Q: What does DFT-LDA give for ordered Cd₀.₅Hg₀.₅Te [P3m1] (ε_biax = -2% in the (0001) plane)?
A: The lowest zone-centre optic mode frequency (negative when imaginary) is 21.43 cm^-1.

Task: estimate the LAK result for Hf1 O4 W1 [Pmmm] (remark: doubtful: it includes the strain energy of another functional's geometry).
Answer: formation energy -2.8 eV atom⁻¹

Task: estimate the GGA-PBEsol result for Co1 O6 Sr2 Ti1 [P4/mmm].
Answer: formation energy -2.6 eV atom⁻¹

Q: What does GGA-PBE give for C2 Hf1 Si1 [P6₃mc]?
A: The CBM effective mass is 0.52 m_e.

Q: What does PBE0@PBE give for Bi1 O4 Se2 Y3 [Amm2] (ε_biax = -0.5% in the (010) plane)?
A: The calculated band gap Eg is 3.3 eV.

Task: estimate the DFT-LDA result for 2H-CuGaO2 [P63/mmc] (+0.5% biaxial strain in the (11-20) plane).
Answer: strain energy per atom 0.633 meV/atom and average in-plane stress (σxx + σyy)/2 (tensile > 0) 2.139 GPa

Q: What does HSE give for Ba1 O8 Ti1 V2 [I4̄m2]?
A: The calculated band gap Eg is 2.9 eV.

Q: What does r²SCAN give for Ni1 Si4 Ti1 [Amm2]?
A: The formation energy is -0.1 eV atom⁻¹.

Q: What does SevenNet-0 (machine-learned potential) give for Hf1 O6 Pb1 Sr2 [P4/mmm]?
A: The elastic stiffness coefficient c44 is 57.98 GPa.

Q: What does CHGNet 0.3.0 (machine-learned potential) give for L12 MgAg₃?
A: The longitudinal wave velocity of the polycrystalline aggregate is 3.080 km s⁻¹, the polycrystalline transverse sound velocity is 1.309 km s⁻¹ and the elastic Debye temperature θD is 167.7 K.

Q: What does GGA-PBEsol give for C1 Ge1 Si2 [P3m1] (ε_biax = +0.5% in the (0001) plane)?
A: The cell length a is 3.395 Å, the lattice parameter c is 18.00 Å, the calculated density is 3.906 g/cm^3, the mean nearest-neighbour distance is 2.054 Å, the min. C–1NN distance is 1.892 Å and the longest C bond length in the first coordination shell is 2.033 Å.

Task: estimate the DFT-LDA result for Re1 S1 Se1 [P6̄m2].
Answer: mean density of states in a window of roughly ±0.2 eV centred on EF 0.867 states/eV per atom

Q: What does SevenNet-0 (machine-learned potential) give for Ga4 Mn1 [Im3̄m] (ε_[111] = +1.5%, uniaxial)?
A: The mean atomic volume is 18 Å3/atom.

Q: What does GGA-PBEsol give for C2 Mn5 [C2/c] (ε_biax = +1.5% in the (001) plane)?
A: The longest C bond length in the first coordination shell is 2.205 Å and the strain component in the direction normal to (001) is -1.105 %.

Q: What does GW (G0W0@PBE) give for rhombohedral BaTiO3 [R3m]?
A: The calculated band gap Eg is 4.2 eV.
When BaTiO3 (tetragonal, P4mm) is measured, the band gap is 3.3 eV.

Q: What does HSE06@PBE give for ordered Si₀.₅Ge₀.₅ [Cm] (ε_biax = -2% in the (010) plane)?
A: The calculated band gap Eg is 0.7 eV.
In the lab, Si0.5Ge0.5 (alloy, amorphous) shows an optical gap of 1.43 eV (film, hydrogenated a-Si,Ge:H, about 50 at.% Ge, magnetron sputtered, Tauc plot).